Calculated properties

Compound & Symmetry & Case & Method & Remark & Result \\
\hline
HfRhSn & P-62c & neutral Sn-on-Rh antisite (10-fold site), 36-atom cell, from the pure elements & PBEsol & - & ΔE_f 2.5 eV \\
(112̄0) La₄Zn₃Ga surface & R3̄m & 13.1 Å thick film & PBEsol & - & near-Fermi-level density of states (DOS, window half-width ≈ 0.2 eV) 0.946 states/eV per atom \\
Ag₉Zn₂Al & P4/mmm & neutral zinc antisite on the silver site (site 2 of 4), supercell size: 24 atoms, reference: pure elements & SevenNet-0 (machine-learned potential) & - & ΔE_f -0.1 eV \\
UCu2Si2 & I4/mmm & (100) surface, 3.9 Å film & HSE06 & doubtful: the result may have an error that comes from the set-up or the analysis & largest local magnetic moment (spin contribution) 2.572 Bohr magnetons \\